* the reaction cyclo[C(CO)CHCHCHCH]* → cyclo[CCHCHCHCH]* + CO* on Ir(100): RPBE//rev-vdW-DF2 (remark: not checked against measurements) reaction energy E_rxn, non-interacting separate adsorbates -0.59 eV
* reaction Zn(iPr-amd)(C2H5)* → Zn(iPr-amd)* + C2H5* on Cu(111), iPr-amd: N,N'-diisopropylacetamidinate: r2SCAN+rVV10//rev-vdW-DF2 (remark: this method puts whole depositions too far uphill) reaction energy E_rxn, non-interacting separate adsorbates 0.01 eV
* amorphous TiO2, reaction Ti-O + HCl → Ti-Cl + H-O of one molecule with one Ti-O bond, at one 2.02 Å bond picked as typical, with the attacked Ti bonded to 6 O, and the leaving O to 3 Ti at angles of 101° and 138° to the bond: r2SCAN+rVV10 (remark: this method missed its lab check on reaction energies; a learned potential made the glass; other bonds change too; the search is unsure in glasses with a metal; the molecule splits at another bond first; the attacked bond doesn't fully break) product-state energy with the free molecule plus empty glass as the zero of energy (negative = more stable) 1.05 eV
* scission of surface-bound CH2CNCCH into surface-bound CHCN and CH2C on the Co/Si termination of CoSi2(110): RPBE//rev-vdW-DF2 (remark: not checked against measurements) reaction energy E_rxn, non-interacting separate adsorbates 0.11 eV
* amorphous SiOC (9 at.% C, no H, modeled as Si42C10O64), reaction Si-C + H2S → Si-SH + H-C of one molecule with one Si-C bond, single site chosen for low TS energy, bond length: 2.05 Å, attacked Si coordination: 2 O + 2 C, leaving C coordination: 4 Si, angles to the bond at that C: 100°, 101°, 113°: rev-vdW-DF2 on r2SCAN+rVV10 geometries (remark: the same calculation in r2SCAN+rVV10 missed its lab check on reaction energies; the glass is a bond-switching model) product-state energy with the free molecule plus empty glass as the zero of energy (negative = more stable) 0.20 eV
* reaction Ni(tmeda)Cl2* + AlI3* → Ni(tmeda)Cl* + AlClI3* on Al-terminated NiAl(100), tmeda: tetramethylethylenediamine: RPBE//rev-vdW-DF2 (remark: this method puts whole depositions too far uphill; an adsorbate has partly split) reaction energy E_rxn, non-interacting separate adsorbates -0.38 eV
* otherwise Cl-covered Si(001)-2×1, reaction F* + H* → HF(g) (recombinative desorption) at the two atoms of one dimer (Ge-F and Ge-H), 2.36 nm² cell: r2SCAN+rVV10 (remark: not checked against measurements) energy of the separated products relative to the initial state 1.78 eV, reaction energy to the adsorbed products, before desorption 1.40 eV, ΔE for desorption of the volatile product 0.38 eV
* C2H2* → 2 CH* on mixed Al/Co-terminated CoAl(110) with 4.4 AlCl/nm² preadsorbed, supercell area of 0.91 nm²: RPBE//rev-vdW-DF2 (remark: not checked against measurements) reaction energy E_rxn, non-interacting separate adsorbates 0.34 eV
* reaction RuHCl3* + H* → RuCl3* + H2* on the Al/Ru-terminated RuAl(110) surface: RPBE//rev-vdW-DF2 (remark: this method puts whole depositions too far uphill) reaction energy E_rxn, non-interacting separate adsorbates 0.74 eV
* reaction Zr(CH3O)(MeCp)2* → Zr(MeCp)2* + CH3O* on Al-terminated D023-ZrAl3(110): r2SCAN+rVV10//rev-vdW-DF2 (remark: this method puts whole depositions too far uphill) reaction energy E_rxn, non-interacting separate adsorbates 0.01 eV
* the reaction AlH2(N(CH3)3)* → AlH(N(CH3)3)* + H* on Al/Cu-terminated η2-CuAl(001) (axes b < c < a): optB88-vdW//rev-vdW-DF2 (remark: this method puts whole depositions too far uphill) reaction energy E_rxn, non-interacting separate adsorbates 0.17 eV
* dimer-reconstructed Si(100)-(2×1) surface with each dimer atom capped by one F, etch step (*Si)2(*SiF)SiF + F(g) → (*Si)(*SiF)SiF2 + *Si• (F• breaking the Si-Si back bond), 1.18 nm² supercell: rev-vdW-DF2//r2SCAN+rVV10 (remark: not checked against measurements; the path was followed in a higher electronic state) reaction energy with the separated reactants as the zero of energy -3.83 eV
* elementary step SiH3Cl* → SiH2Cl* + H* on tetragonal MoSi2(112) (Si termination) with N(CH3)2 pre-adsorbed at 4.0 per nm², supercell area of 1.24 nm²: RPBE//rev-vdW-DF2 (remark: not checked against measurements) reaction energy E_rxn, non-interacting separate adsorbates 0.07 eV
* hydrogen-covered Si0.75Ge0.25 (001) surface with 2×1 periodicity, apart from the reaction site, with in-plane lattice constrained to silicon (ε = −1.0%), reaction Cl* + H* → HCl(g) (recombinative desorption) at neighbouring atoms of two dimers in one row (Si-Cl and Ge-H), 2.36 nm² supercell: r2SCAN+rVV10 (remark: not checked against measurements; one random arrangement of the alloy) E_rxn to fully separated products 2.91 eV, reaction energy to the adsorbed products, before desorption 2.71 eV, energy cost of desorbing the gaseous product from the surface 0.20 eV
* SiBCN (amorphous, 8 at% H, model formula Si28B24N54C8H10), reaction B-N + CH3OH → B-OCH3 + H-N of one molecule with one B-N bond, selected typical bond: 1.44 Å, target B coordination: 2 N and 1 C, leaving N coordination: 2 B and 1 Si, angles to the bond at that N: 117°, 121°: rev-vdW-DF2 on r2SCAN+rVV10 geometries (remark: the same calculation in r2SCAN+rVV10 missed its lab check on reaction energies; the glass is a bond-switching model; this glass's gap and easiest reactions may be those of defects; the attacked bond doesn't fully break; counted from a lower form of the glass) product-state energy with the free molecule plus empty glass as the zero of energy (negative = more stable) 0.28 eV
* uncovered AlN (10-10) crystal face, etch step CCl4(g) → CCl3 (on 2 Al) + Cl (on 1 Al), where the CCl3 is held only through its Cl, with no bond from its C to the surface (CCl4 breaking its C-Cl bond), cell area 0.93 nm²: RPBE//r2SCAN+rVV10 (remark: not checked against measurements; a far lower form of the product probably exists) product energy minus the sum of the isolated reactant energies -0.05 eV
* H2O2* → 2 OH* on Co(0001): r2SCAN+rVV10//rev-vdW-DF2 (remark: not checked against measurements) reaction energy E_rxn, non-interacting separate adsorbates -4.69 eV
* SiO2(101) (α-cristobalite, 4.9 single silanols/nm²), reaction O-H* + O-SiH3* → (O)2SiH2* + H2 (later ligand exchange; following O-H* + SiH3(NiPr2) → O-SiH3* + HNiPr2; the grafted Si is bonded to one O of the surface), cell area 1.63 nm²: HSE06-D3(BJ)//r2SCAN+rVV10 with a ωB97M-V cluster correction (remark: not checked against measurements) energy of the separated products relative to the initial state -0.61 eV, reaction energy to the adsorbed products, before desorption -0.67 eV, ΔE for desorption of the volatile product 0.06 eV
* reaction ScCp3* + H* → ScCp2* + CpH* on Sc/Si-terminated ScSi(010) (axes c < a < b): rev-vdW-DF2 (remark: this method puts whole depositions too far uphill; an adsorbate's ring lies on the surface, and has nearly left its metal) reaction energy E_rxn, non-interacting separate adsorbates -0.12 eV
* CH3CH2OH* → CH3CH2O* + H* on Ru(0001) at a TMM precoverage of 2.9 nm⁻², 1.02 nm² cell, tmm: trimethylenemethane: rev-vdW-DF2 (remark: not checked against measurements) reaction energy E_rxn, non-interacting separate adsorbates -0.43 eV
* reaction Al(Me-amd)I* → Al(Me-amd)* + I* on Al/Cu-terminated θ-CuAl2(101), Me-amd: N,N'-dimethylacetamidinate: rev-vdW-DF2 (remark: this method puts whole depositions too far uphill) reaction energy E_rxn, non-interacting separate adsorbates -0.10 eV
* amorphous SrTiO3, reaction Sr-O + H2 → Sr-H + H-O of one molecule with one Sr-O bond, at one 2.55 Å bond picked for a low transition state, with the attacked Sr bonded to 8 O, and the leaving O to 2 Ti and 2 Sr at angles of 99°, 118° and 155° to the bond: rev-vdW-DF2 on r2SCAN+rVV10 geometries (remark: the same calculation in r2SCAN+rVV10 missed its lab check on reaction energies; a learned potential made the glass; other bonds change too; the search is unsure in glasses with a metal; reducing the cations instead may be far more favourable; the attacked bond doesn't fully break) product-state energy with the free molecule plus empty glass as the zero of energy (negative = more stable) 0.41 eV
* amorphous Si2N2O with surface concentrations [NH2] = 1.7 nm⁻², [OH] = 3.4 nm⁻² and [NH] = 3.4 nm⁻², etch step (*O)SiF3 + HCl(g) → *OH + SiClF3(g) (HCl breaking the last Si-O back bond; once the site has reacted with 2 HF; the site also has a dative bond to *NH2), reacting Si with initial Si–F 1.64, 1.64, 1.67 Å, Si–N 1.75 Å and Si–O 1.77 Å, 1.77 Å bond cleaved, 1.18 nm² supercell: rev-vdW-DF2//r2SCAN+rVV10 (remark: not checked against measurements; its edge-sharing tetrahedra may be unusually reactive; one patch of a glass that a learned potential made; one site of one small amorphous model; the by-product is still bonded; the reference surface relaxed to a lower form; the surface is metastable, as it has a lower form) adsorbed product complex energy with respect to the isolated reactants 0.36 eV
* (110) facet of ZnF2, ligand transfer F* + Hacac → acac* + HF, which hands acac to a top Zn atom (originally bonded to 5 F), 1.65 nm² supercell: HSE06-D3(BJ)//r2SCAN+rVV10 (remark: not checked against measurements; the product has a lower form) net reaction energy including product desorption, relative to the separated reactants 0.13 eV, desorption energy of the gaseous reaction product 0.78 eV
* the reaction HfH(NH)F* → HfH(NH)* + F* on Hf/N-terminated HfN(100): RPBE//rev-vdW-DF2 (remark: this method puts whole depositions too far uphill) reaction energy E_rxn, non-interacting separate adsorbates 0.53 eV
* cleavage of SiHCl3* into SiHCl2* and Cl* on CoSi(100) with Co/Si termination and 1.9 preadsorbed EtCp per nm², supercell area of 1.56 nm²: optB88-vdW//rev-vdW-DF2 (remark: not checked against measurements; it may split as it lands) reaction energy E_rxn, non-interacting separate adsorbates -1.09 eV
* H-covered Ge(001)-2×1, reaction SiCl4(g) + H* → SiCl3* + HCl(g) (exchange with a surface group; the two bonds swap partners) at a surface Ge atom, 2.56 nm² cell: r2SCAN+rVV10 (remark: not checked against measurements) overall reaction energy, from separated reactants to separated products 0.29 eV
* reaction CH* → C* + H* on Si-terminated tetragonal WSi2(112) precovered with 4.8 Cl per nm², supercell area of 1.24 nm²: optB88-vdW//rev-vdW-DF2 (remark: not checked against measurements) reaction energy E_rxn, non-interacting separate adsorbates 1.23 eV
* SiH4* → SiH3* + H* on Ni/Si-terminated NiSi(111) with 0.6 iPr-dad per nm², 1.54 nm² cell, iPr-dad: 1,4-diisopropyl-1,4-diazabutadiene: optB88-vdW//rev-vdW-DF2 (remark: not checked against measurements) reaction energy E_rxn, non-interacting separate adsorbates -1.22 eV
* reaction cyclo[C(CHCH)CHCHCHCH]* → cyclo[C(CHC)CHCHCHCH]* + H* on Al-terminated Ni2Al3(10-11): r2SCAN+rVV10//rev-vdW-DF2 (remark: not checked against measurements) reaction energy E_rxn, non-interacting separate adsorbates -0.25 eV
* the reaction Rh(EtCp)(chd)* → Rh(chd)* + (EtCp)* on Rh(100), chd: 1,3-cyclohexadiene: RPBE//rev-vdW-DF2 (remark: this method puts whole depositions too far uphill) reaction energy E_rxn, non-interacting separate adsorbates -2.03 eV
* clean β-Si3N4(10-10) surface, etch step CCl4(g) → CCl3 (near the surface, with no covalent bond to it) + Cl (on 1 Si), with the surface's N-Si and N-Si parted (CCl4 breaking its C-Cl bond), cell area 1.32 nm²: rev-vdW-DF2//r2SCAN+rVV10 (remark: not checked against measurements; a lower product lies off this path) product energy minus the sum of the isolated reactant energies -2.08 eV